Calculated properties

DFT (r2SCAN) predicts that a neutral vacant silicon site (Va_Si) in cubic Ca3Ga2Si3O12 (#230) (Si-rich chemical potentials) has a formation enthalpy of 13.58 eV.

DFT (r2SCAN) predicts that a neutral vacant vanadium site (Va_V) in orthorhombic VNiP (#62) (V-rich chemical potentials) has a formation enthalpy of 1.41 eV.